Computed values

With DFT (r2SCAN), we obtain for KBePO4 (space group R3) a formation energy of -2.7 eV/atom.
Calculations on rhombohedral lithium nickel gallium germanide Li₄Ni₃GaGe₂ (space group R3m, no. 160) with DFT (r2SCAN) yield a density of 5.62 g/cm³, an energy above competing phases of 32 meV/atom, a cohesive energy of 3.44 eV/atom and a states at Fermi level of 0.43 per eV per atom.
Calculations on orthorhombic lithium vanadium oxide Li₃V₂O₅ (space group Fddd, no. 70) with r2SCAN+U yield a density of 3.89 g/cm³ and an energy above competing phases of 28 meV/atom.
Calculations on Cs2LiAlCl6 (space group Fm-3m) with r2SCAN+rVV10 yield a formation energy of -2.2 eV/atom.
With r2SCAN+rVV10, we obtain for monoclinic sodium platinum phosphide Na₂PtP₂ (space group P2₁/c, no. 14) a magnetic moment of 0.0 μB/atom.
Calculations on tetragonal manganese platinum nitride Mn₄Pt₄N (space group P4/mmm, no. 123) with DFT-PBE yield a largest atomic moment of 3.50 μB, a magnetisation of 0.00 T, a size of the spin polarisation at Fermi level of 0.0 % and a lead of parallel spins over the best other order of -276 meV per magnetic atom.
With r2SCAN+U, we obtain for triclinic manganese rhenium oxide MnReO₄ (space group P1̄, no. 2) a volume of 11 Å³/atom.
With DFT (r2SCAN), we obtain for tetragonal sodium zinc phosphide NaZnP (space group P4/nmm, no. 129) a volume of 19 Å³/atom.
Calculations on cubic lithium niobium selenide Li₃NbSe₄ (space group P4̄3m, no. 215) with hybrid DFT (HSE06) yield a calculated least direct gap of 3.45 eV, a density of 2.88 g/cm³ and an energy above competing phases of 28 meV/atom.
Calculations on orthorhombic cesium silver niobium sulfide Cs₂AgNbS₄ (space group Fddd, no. 70) with r2SCAN+rVV10 yield a shear modulus of 8 GPa and a Young's modulus of 20 GPa.
With DFT (r2SCAN), we obtain for orthorhombic intermetallic Yb₂Al₃Sn₃ (space group Cmmm, no. 65) a volume of 22 Å³/atom.
Calculations on AlCr5S8 (space group F-43m) with DFT (r2SCAN) yield a formation energy of -1.1 eV/atom.
Calculations on trigonal Mo₂Ag₆O₇ClF₃ (space group P3m1, no. 156) with DFT (r2SCAN) yield a calculated band gap of 2.0 eV.
With DFT (r2SCAN), we obtain for orthorhombic samarium lutetium molybdenum telluride Sm₃Lu₃MoTe₂ (space group Pnma, no. 62) (remark: 4f moments left out; the magnetic order is undecided) a largest atomic moment of 0.06 μB, a magnetisation of 0.02 T, a size of the spin polarisation at Fermi level of 15 % and a lead of parallel spins over the best other order of 1 meV per magnetic atom.
With DFT (r2SCAN), we obtain for hexagonal intermetallic Y₃Ni₂CuGa₃ (space group P6̄2m, no. 189) a bulk modulus of 98 GPa.
Calculations on tetragonal cesium lithium aluminum phosphide Cs₂LiAlP₂ (space group P4̄m2, no. 115) with r2SCAN+rVV10 yield a volume of 26 Å³/atom.
Calculations on RbAuI3 (space group C2/m) with DFT-PBE yield a magnetic moment of 0.0 μB/atom.
With DFT (r2SCAN), we obtain for rhombohedral cesium palladium selenide Cs₂Pd₃Se₄ (space group R3̄m, no. 166) a magnetic moment of 0.0 μB/atom.
With DFT (r2SCAN), we obtain for cubic intermetallic Ir₂BeAl (space group Fm3̄m, no. 225) a magnetic moment of 0.0 μB/atom.
Calculations on tetragonal thallium cadmium tin telluride Tl₂CdSnTe₄ (space group I4̄2m, no. 121) with hybrid DFT (HSE06) yield a calculated least direct gap of 0.93 eV.
Calculations on cubic lutetium gallium fluoride LuGaF₆ (space group Fm3̄m, no. 225) with DFT (r2SCAN) yield a volume of 16 Å³/atom.
With DFT (r2SCAN), we obtain for tetragonal ordered LiSr₀.₅Ca₀.₅N (space group P4̄m2, no. 115) a calculated band gap of 1.1 eV.
Calculations on tetragonal beryllium nickel sulfide BeNi₃S₄ (space group P4̄m2, no. 115) with r2SCAN+rVV10 yield a formation energy of -0.6 eV/atom.
Calculations on BiTeBr (space group P3m1) with r2SCAN+D4 yield a magnetic moment of 0.0 μB/atom.